First-principles data

With DD-PBE0 on HSE06 geometries, we obtain for a complex of a missing oxygen atom and hafnium-site magnesium in ferroelectric orthorhombic HfO₂ (defect charge +1, S = 1/2, O position (3 × Hf, d_avg = 2.10 Å), ~C1 point symmetry) (remark: this charge is never the stable one; the electron may be partly the host's own) a net spin on all the Hf atoms of -0.03 electrons, a net spin on all the Mg atoms of 0.00 electrons and a net spin on all the O atoms of 1.03 electrons.